We ran WC on Ca3NSb (Pm-3m) and found that its G_Hill is 55.22 GPa, its Hill-averaged Young's modulus is 128.6 GPa, its C11 is 138.4 GPa, its C12 is 26.47 GPa and its C44 is 54.73 GPa.
We ran GGA-PBE on a v_{Cu}^{0} center in Al4CoCu (#123) (supercell size: 24 atoms) and found that its electronic density of states near the Fermi level (within about 0.4 eV) is 0.466 states/eV per atom.